First-principles data

Hf2Si2O5N2 with an amorphous structure, reaction Hf-O + HCl → Hf-Cl + H-O of one molecule with one Hf-O bond, for a single 2.04 Å bond selected for its low transition-state energy, attacked Hf coordinated by 2 N and 3 O, leaving O by 3 Hf at 100° and 143° to that bond by r2SCAN+rVV10 (remark: this method missed its lab check on reaction energies; a learned potential made the glass; the search is unsure in glasses with a metal; the molecule splits at another bond first; the attacked bond doesn't fully break) -> free energy of reaction (each gas at 1 bar, 25 °C) -0.59 eV, free energy of reaction (each gas at 1 bar, 400 °C) -0.04 eV, free energy of reaction (each gas at 1 bar, 900 °C) 0.66 eV